Simulation summary

| Formula | Case | Functional | Remark | Lowest harmonic normal-mode frequency within the band [cm-1] | Upper end of the band's harmonic frequency range [cm-1] |
|---|---|---|---|---|---|
| α-cristobalite SiO2(101) with 4.9 single silanols per nm² | band of the Si-O stretch of OH bonded to Si (mixed with the motion of the slab's own bonds; bend of OH bonded to Si; the higher in wavenumber of 2 such; 4 modes per cell) at the reacting site after the step Zn-O-H* + HfCl4 → Zn-O-HfCl3* + HCl (earlier: ZnMe2 binds at O-H and loses Me as CH4, then H2O replaces the grafted group's Me with OH, releasing CH4), 1.6 nm² cell | r²SCAN+rVV10 | such values missed their lab check in r2SCAN+rVV10; the product may have lower forms | 902 | 987 |